Compound, Space group, System, Functional, Remark, Result
AgAu5, No. 123, "neutral vacant Au site (site 2 of 3), periodic cell with 24 atoms", GGA-PBEsol, -, electronic DOS in a window of about ±0.4 eV centered on the Fermi energy 0.305 states/eV per atom
IrMnCrSi, No. 216, "As on the Si site, 1/8 substitution", GGA-PBEsol, doubtful, electronic DOS in a window of about ±0.4 eV centered on the Fermi energy 0.408 states/eV per atom; spin polarisation of the electronic states near the Fermi level 71.14 %; total spin moment ms of the cell 17 μ_B; largest local spin magnetic moment μ_spin 2.822 μ_B